Computed values

At the rev-vdW-DF2 level, an adsorbed H atom on the Ru(10-11) surface (lowest-energy site at a coverage of 1.5 H/nm²) shows a maximum host-atom displacement of 0.03 Å and a host deformation energy of 0.02 eV. According to r2SCAN+rVV10, a surface Pd atom (bonded to 9 Pd, and to Si of the adsorbate; level with the adsorbate-free surface's top heavy atom; one of 2 alike) beside reacted SiH2I2 (split into SiH (on Pd), H (on Pd) and 2 × I (on Pd)) on bare Pd(111) (coverage 0.95 per nm²) (remark: other products may be lower) has a shortest Pd–Pd bond of 2.70 Å, a longest Pd–Pd bond of 2.87 Å and an interatomic distance of the Pd-Si bond (substrate to adsorbate) of 2.24 Å. According to r2SCAN+rVV10, an O vacancy with added 2 H near the interface of amorphous HfO2 on monolayer MoS2 (1.1 Å into the amorphous HfO2 from interface 1) (remark: one site in one model; the passivant doesn't stay bonded at the defect; the defect moves or rebonds away from this site; the same calculation in HSE06 missed its lab check) has an ε(+4/+2) − E_VBM (monolayer MoS2) of 1.72 eV. According to r2SCAN+rVV10, the etch step (*Ge)(*GeF)2GeF + MeOH(g) → (*Ge)(*GeF)2Ge(OCH3) + HF(g) (MeOH replacing F) on Ge(110) covered by 1 ML F (one per top Ge atom) (1.36 nm² slab cell) (remark: not checked against measurements) has an adsorption energy before reaction (negative if bound) of -0.77 eV, a reaction energy at infinite separation of both reactants and products of -0.05 eV, an E(adsorbed products) − E(separated reactants) of -0.49 eV and a ΔE_des of the gaseous product of 0.44 eV. At the LDA level, Sc-substituted Pbca HfO2 (antipolar orthorhombic), Sc/(all cations) = 6.25%, compensating O vacancy site fraction = 1.56% (εxx = εyy = +2% referred to the polar phase's (001) plane, this phase's own lowest-energy orientation, one SQS realization, Hf30Sc2O63) (remark: not checked against measurements) shows a pseudocubic short-axis length of 4.876 Å, an intermediate-length cell edge in the pseudocubic setting of 5.076 Å and a longest pseudocubic lattice constant of 5.278 Å. According to HSE06 ΔSCF on r2SCAN+rVV10 geometries, a surface Hf atom (bonded to 4 O and 2 F, and to O of the adsorbate; 3.3 Å below the adsorbate-free surface's top heavy atom) beside intact adsorbed hexafluoroacetylacetone (enol) on amorphous HfO2 surface at a coverage of 6.7 F atoms per nm² (surface coverage 0.84 nm⁻²) (remark: its lab check passed, but had no case like this; one small patch, and a learned potential made the glass; the surface is metastable, as it has a lower form; its calibration, in a metal, may not carry over; a bond of the surface opens; less sure for a transition metal in a compound) has a Hf 4f7/2 BE (vs. E_vac of the adsorbate-free surface, one-point calibration to experiment) of 22.84 eV. According to r2SCAN, the pair formed by an off-center F_Mo substitutional defect and an interstitial B atom in molybdenum (Mo) [Im-3m, cubic] (supercell: 108 sites, separation: 3.09 Å, shared host neighbors: 2, Mo neighbors: 6 for B, 5 for F) (remark: not checked against measurements; may include binding to the vacancy beside F; the interaction reaches far, so further shells and periodic images may matter) has a binding energy of the complex (positive if association is favoured) of 0.202 eV. At the r2SCAN+rVV10 level, the reaction O-Zr(NMe2)(OH)2* + H2O → O-Zr(OH)3* + HNMe2 (co-reactant's ligand exchange; following O-H* + Zr(NMe2)4 → O-Zr(NMe2)3* + HNMe2 and then O-Zr(NMe2)3* + H2O → O-Zr(NMe2)2(OH)* + HNMe2 and then O-Zr(NMe2)2(OH)* + H2O → O-Zr(NMe2)(OH)2* + HNMe2; the grafted Zr is bonded to one O and one OH of the surface) on α-cristobalite SiO2(101) surface with 4.9 single silanol groups/nm² (A_cell = 1.63 nm²) shows a length of the new zirconium–oxygen bond in the reaction product of 1.92 Å. At the r2SCAN level, a carbon–silicon defect pair (C_As–Si_Ga) in gallium arsenide (GaAs) (q = 0) shows a mean Bader charge per atom for 3 Ga atoms lying 2.6 Å from the defect center of 0.81 e, a mean Bader charge per atom for 3 As atoms lying 3.0 Å from the defect center of -0.75 e, a mean Bader charge per atom for 6 As atoms lying 4.1 Å from the defect center of -0.67 e, a mean Bader charge per atom for 2 As atoms lying 4.8 Å from the defect center of -0.67 e and a mean Bader charge per atom for 3 Ga atoms lying 5.1 Å from the defect center of 0.67 e. At the r2SCAN level, an antimony atom occupying a nitrogen lattice site (Sb_N) in aluminum nitride (AlN) (total magnetic moment 0 μB for q = +4 and 1 μB for q = +3, metastable configuration at q = +3) (remark: one charge is never the lowest (negative U); the spin is unsure; an unsure charge correction; one charge would lose its carrier to a band) shows a ΔQ (+4/+3) of 4.90 amu^½ Å and a maximum atomic displacement between charge states +4 and +3 of 0.38 Å. At the RPBE on r2SCAN geometries level, vacancy-assisted copper migration in AlSc [Pm-3m, cubic] (substituting for Al, as a complex with a vacant Al site) (remark: not checked against measurements; the whole cell distorts, so it may depend on the cell's size; activation energies built on it missed their lab check) shows a migration energy for three-dimensional diffusion of 2.37 eV and an E_saddle,max (solute hops) − E_min (solute–vacancy pair) of 2.37 eV. At the r2SCAN level, an isolated 1.17 nm thick (10-10) slab of Al3Pd2 [P-3m1, trigonal] (10 atomic planes, top and bottom surfaces terminated by aluminum) (remark: not checked against measurements) shows a formation energy per atom relative to the bulk compound at 0 K (chemical potential of excess atoms taken from aluminum metal) of 0.247 eV atom⁻¹ and a surface energy per nominal area at 0 K (excess atoms referenced to Al metal) of 1.45 J m-2.